Computed values

WCrO6, sheet, +1% biaxial strain in its plane; PBE; mean distance to the nearest neighbour 1.727 Å; height between the outermost atoms 6.123 Å; shortest distance from Cr to its first shell of neighbours 1.576 Å; longest distance from Cr to its first shell of neighbours 1.600 Å